Calculated properties

At the HISS level, an O vacancy with added H near the interface of orthorhombic HfO2(100) on amorphous SiO2 (0.7 Å into the orthorhombic HfO2 from interface 1) (remark: one site in one model; the same calculation in HSE06 missed its lab check) shows an E_t − E_V (+1/-1, o-HfO₂) of 6.29 eV. At the DFT-HSE06 level, an O vacancy near the interface of orthorhombic HfO2(100) on amorphous Al2O3 (2.8 Å into the orthorhombic HfO2 from interface 2, at a site bonded to 4 Hf) (remark: one site in one model; this method missed its lab check) shows an E_t − E_V (0/-1, o-HfO₂) of 5.35 eV, a (0/-1) transition level below the conduction band minimum of orthorhombic HfO₂ of 0.68 eV, an ε(0/-1) − E_VBM, a-Al₂O₃ of 4.82 eV, a CTL (0/-1) depth below the a-Al₂O₃ CBM of 0.61 eV, an E_t − E_V (-1/-2, o-HfO₂) of 5.59 eV and a (-1/-2) transition level below the conduction band minimum of orthorhombic HfO₂ of 0.44 eV.